First-principles data

Task: estimate the RPBE//r2SCAN+rVV10 result for the reaction Al(CH3)3(g) → Al(CH3)2* + CH3* (dissociative adsorption; Al(CH3)2 goes to the Ge rest atom and CH3 to the Ge adatom) at an adatom and the nearest rest atom (bare Ge and bare Ge) on clean Ge(111)-2x2, adatom model (in-plane supercell area 1.66 nm²) (remark: r2SCAN+rVV10 missed its lab check on barriers).
Answer: barrier height referenced to the adsorbed state 0.48 eV, ETS relative to separated reactants 0.39 eV and reverse activation barrier Ea(rev) 0.69 eV

Task: estimate the r2SCAN+rVV10 result for the etch step (*O)2SiF2 + HF(g) + H2O(g) → (*O)SiF3 + *OH + H2O(g) (HF breaking the Si-O back bond, with H2O as the proton's relay; once the site has reacted with 1 HF) on a-SiO₂ with a free-OH surface coverage of 1.4 groups/nm² (1.45 nm² slab cell, reaction at the Si with starting bonds of 1.58 and 1.58 Å to F and 1.59 and 1.60 Å to O, of which the 1.60 Å one is cleaved) (remark: this method missed its lab check on barriers; a higher saddle may lie on the way; one patch of a glass that a learned potential made; one site of one small amorphous model; the saddle covers only a later part of the step; the saddle may be that of another motion; the surface is metastable, as it has a lower form).
Answer: E_act (adsorbed reactants → TS) 0.46 eV and TS energy relative to isolated reactants -0.78 eV